{"formula": "NH₂/H-terminated Si(100)-(2×1) (one of each per dimer, all NH₂ on the same side of the dimer row)", "case": "band of the symmetric N-H stretch of NH2 bonded to Si (one mode per cell) at the reacting site after the step N-H* + SiMe3(NMe2) → N-SiMe3* + HNMe2, in-plane cell area of 1.2 nm²", "xc": "PBEsol", "remark": "not checked against measurements; the product may have lower forms; rough, from few k-points", "in-plane IR intensity per cell (x + y) [km/mol]": 22}
{"formula": "hydroxylated (101) face of α-cristobalite SiO₂ with 4.9 OH nm⁻² present as single silanols", "case": "band of the O-H stretch of weakly hydrogen-bonded OH bonded to Si (one mode per cell) at the reacting site after the step O-H* + SiH3(NiPr2) → O-SiH3* + HNiPr2, in-plane cell area of 1.6 nm²", "xc": "PBEsol", "remark": "not checked against measurements; the product may have lower forms", "infrared intensity per cell for polarization perpendicular to the surface [km/mol]": 0.1}